PBEsol run on LaAuZn in Pnma finished: formation energy per atom = -0.66 eV per atom
MACE-MPA-0 (machine-learned potential) run on orthorhombic Y3Co3Ge in Cmcm, no. 63 finished: modulus of rigidity (Hill average) = 36.29 GPa, VRH Young's modulus = 95.53 GPa, Voigt-Reuss-Hill Poisson ratio ν_VRH = 0.316, polycrystalline longitudinal sound velocity = 4.554 km/s, polycrystalline transverse sound velocity = 2.361 km/s, θD from elastic constants = 295.9 K
PBEsol run on trigonal YZrSbO6 in P312, no. 149 finished: formation energy per atom = -2.78 eV per atom
r²SCAN run on Al5N2As3 in R3m finished: V/N = 17.4 A^3/atom